We ran rev-vdW-DF2 on O₃ on Ir(111) in the presence of preadsorbed acac (3.1 ligands/nm²) (1.61 nm² cell, acac: acetylacetonate) (remark: the layer rearranges into a higher form than its reference, and a lower one may exist; an adsorbed state may be short-lived; it may split as it lands; the layer has a lower arrangement that the search missed; the search may have missed a lower arrangement of the layer) and found that its shortest interfacial O–Ir bond, adsorbate O to surface Ir is 1.99 Å and its r_max(O–O), adsorbate-internal bonds is 1.47 Å.